DFT results

Sr₆GeO₈ in Fm3̄m by LDA => calculated band gap 1.53 eV
B₂Se₂ClF in Amm2 by RS-DDH => calculated band gap 4.17 eV
ordered Al₁.₅Ga₀.₅NP in Cmm2 by HISS (remark: doubtful) => calculated band gap 0.58 eV
GaAl₂P₃ in I4̄m2, +2% biaxial strain in the (001) plane, other dimensions held by DD-r²SCANH => calculated band gap 2.38 eV